Simulation summary

DFT (r2SCAN) run on BaAg2In2 (Pnma, #62) finished: density = 7.21 g/cm³, energy above competing phases = 30 meV/atom, cohesive energy = 2.88 eV/atom, states at Fermi level = 0.61 per eV per atom
an optimally tuned hybrid (PBE-based) run on Ba16Sn7CS32 (P1, #1) finished: tuned share of exact exchange at short range = 32.6 %, spread of the Wannier function that it's tuned on = 3.11 Å²
DFT (r2SCAN) run on Zr8N7 (C2/m, #12) finished: bulk modulus = 237 GPa
DFT (r2SCAN) run on LuPd2Ge (101) surface (Pnma, #62) (remark: on (101), with the saddle 0.90 eV below the gas) finished: barrier to splitting gaseous H2S in r2SCAN = 0.00 eV
r2SCAN+rVV10 run on Ba8Ag7PbTe8F8 (I-4m2, #119) (remark: the magnetic order is undecided) finished: magnetic moment = 0.03 μB/atom
DFT (r2SCAN) run on Mg7Sn (P-6m2, #187) finished: shear modulus = 17 GPa, Young's modulus = 44 GPa
r2SCAN+U run on Dy2FeSbO7 (Imma, #74) finished: free energy of adsorbed OH = 1.99 eV, overpotential of oxygen evolution = 0.93 V, free energy of the step from OH to O = 2.16 eV
r2SCAN+D4 run on silicon monotelluride (Cmc21, #36) finished: density = 4.46 g/cm³, energy above competing phases = 63 meV/atom
the study of doping limits (r2SCAN, against HSE06's band edges) run on CaWO4 (I41/a) finished: p-type doping limit above the valence-band top = 1.40 eV, n-type doping limit below the conduction-band bottom = 0.49 eV
r2SCAN+rVV10 run on RbLiHPO3 (C2, #5) finished: volume = 13.5 Å³/atom
DFT (r2SCAN) run on Y2CdGe2 (Cmmm, #65) finished: bulk modulus = 70 GPa
DFT (r2SCAN) run on chalcopyrite BeSnAs2 (I-42d), (110) surface (remark: on (110), with the saddle 0.80 eV below the gas) finished: barrier to splitting gaseous H2S in the try's functional = 0.00 eV